| compound | system | theory | remark | principal ⁸⁹Y hyperfine value (smallest in size) [MHz] | principal ⁸⁹Y hyperfine value (middle in size) [MHz] | principal ⁸⁹Y hyperfine value (largest in size) [MHz] |
|---|---|---|---|---|---|---|
| cubic Y2O3 | Al replacing Y next to Zr replacing Y, charge 0, spin 1/2, on the Y site with 6 O at a mean 2.28 Å and the Y site with 6 O at a mean 2.28 Å, about C1 symmetry, nucleus: Y with 6 O at 2.26 to 2.34 Å, 3.85 Å from the atom with the most spin | DFT-HSE06 | hardly checked against measurements for such a metal; the orbital term is left out, and may be large; the isotropic part lacks core polarization | -19.2 | -19.3 | -22.2 |